formula, space group, system, theory, remark, highest phonon wavenumber at q = 0 (without LO–TO splitting) [cm-1]
Zr2PdCu, P4/mmm, -, PBEsol, without LO-TO splitting, 218
AgRbF2, R-3m, -, BEEF-vdW, without LO-TO splitting, 421
CuRuHf2, Fm-3m, "ε_[110] = -1.6%, uniaxial", PBEsol, without LO-TO splitting, 168
VF5, Cc, at a pressure of 1 GPa, rVV10, without LO-TO splitting, 798